First-principles data

We ran r2SCAN on MgVSe2 [R-3m] and found that its shear modulus G is 48 GPa and its Young's modulus is 118 GPa. We ran r2SCAN on cubic Mn2Tc3C [P4_132] and found that its shear modulus G is 103 GPa and its Young's modulus is 269 GPa. When orthorhombic GaCo5B2 [Immm] is calculated with r2SCAN, the shear modulus G is 99 GPa and the Young's modulus is 256 GPa. We ran r2SCAN on trigonal VTiS2 [P-3m1] and found that its shear modulus G is 71 GPa and its Young's modulus is 171 GPa. We ran r2SCAN on Sc4C3 [I-43d] and found that its shear modulus G is 70 GPa and its Young's modulus is 176 GPa. When rhombohedral indium(III) antimonide [R-3m] is calculated with r²SCAN+rVV10, the shear modulus G is 21 GPa and the Young's modulus is 55 GPa. As measured, InSb (F-43m) has a shear modulus of 23 GPa (isotropic average). As measured, InSb (zincblende, F-43m) has a Young's modulus of 61.9 GPa (isotropic polycrystal average). When cubic Pd4H3 [Pm-3m] is calculated with LDA, the shear modulus G is 54 GPa and the Young's modulus is 150 GPa. We ran r2SCAN on Mn2ZrGa [Fm-3m] and found that its shear modulus G is 45 GPa and its Young's modulus is 116 GPa. We ran r2SCAN on TaNbIr6 [P4/mmm] and found that its shear modulus G is 225 GPa and its Young's modulus is 556 GPa. When orthorhombic Sn2GaFe6Ta3 [Immm] is calculated with r2SCAN, the shear modulus G is 98 GPa and the Young's modulus is 244 GPa. When orthorhombic Mn5SiO12 [Cmmm] is calculated with r²SCAN+U, the shear modulus G is 138 GPa and the Young's modulus is 351 GPa. We ran r²SCAN+rVV10 on orthorhombic ZrSbF7 [Cmme] and found that its shear modulus G is 20 GPa and its Young's modulus is 54 GPa. We ran r2SCAN on tetragonal Cu2MnBaGe [P4/nmm] and found that its shear modulus G is 31 GPa and its Young's modulus is 79 GPa. When spinel Ti2SiN4 is calculated with r2SCAN, the shear modulus G is 172 GPa and the Young's modulus is 426 GPa. We ran r²SCAN+U on monoclinic GaCoSr2O5 [Cc] and found that its shear modulus G is 55 GPa and its Young's modulus is 142 GPa. We ran r2SCAN on ThSeS [Pnma] and found that its shear modulus G is 42 GPa and its Young's modulus is 111 GPa. We ran r2SCAN on HoFe4Al8 [I4/mmm] and found that its shear modulus G is 90 GPa and its Young's modulus is 216 GPa. When monoclinic NiFeY3 [C2/m] is calculated with LDA, the shear modulus G is 20 GPa and the Young's modulus is 55 GPa. We ran r²SCAN+rVV10 on CrTeBr [I41md] and found that its shear modulus G is 19 GPa and its Young's modulus is 49 GPa. When monoclinic Rb2Ni(SO4)2·6H2O [P2_1/c] is calculated with r2SCAN, the shear modulus G is 11 GPa and the Young's modulus is 28 GPa. We ran r2SCAN on cubic GaBa2SbO6 [Fm-3m] and found that its shear modulus G is 90 GPa and its Young's modulus is 227 GPa. When orthorhombic CmNi [Cmcm] is calculated with r2SCAN, the shear modulus G is 23 GPa and the Young's modulus is 62 GPa. We ran r²SCAN+rVV10 on InSbS [R-3m] and found that its shear modulus G is 15 GPa and its Young's modulus is 37 GPa. When rhombohedral YRuB2O6 [R-3] is calculated with r2SCAN, the shear modulus G is 61 GPa and the Young's modulus is 163 GPa. We ran r²SCAN+U on monoclinic VMnO4 [C2/c] and found that its shear modulus G is 50 GPa and its Young's modulus is 122 GPa. When hexagonal Sc2Fe2CoO7 [P6_3mc] is calculated with r²SCAN+U, the shear modulus G is 67 GPa and the Young's modulus is 180 GPa. We ran r²SCAN+U on orthorhombic NiLiOF [Pmmn] and found that its shear modulus G is 63 GPa and its Young's modulus is 159 GPa. When tetragonal SnCu2O4 [I4_1/amd] is calculated with r²SCAN+U, the shear modulus G is 41 GPa and the Young's modulus is 110 GPa. When rhombohedral Fe3BaAsO7 [R-3m] is calculated with r²SCAN+U, the shear modulus G is 20 GPa and the Young's modulus is 54 GPa. When Li4IrO4 [I4/m] is calculated with r2SCAN, the shear modulus G is 27 GPa and the Young's modulus is 72 GPa. When trigonal AlZnMn6Nb4 [P-3m1] is calculated with r2SCAN, the shear modulus G is 92 GPa and the Young's modulus is 216 GPa. When orthorhombic copper(II) selenate [Pnma] is calculated with r²SCAN+U+rVV10, the shear modulus G is 27 GPa and the Young's modulus is 73 GPa.